4H-SiC (P6_3mc), As_{Si} defect by a hydrogen-like model (on r2SCAN's band mass) (remark: a hydrogen-like estimate) → defect's donor level, below the conduction-band bottom 0.05 eV, defect's deepest level, from the nearer band edge 0.05 eV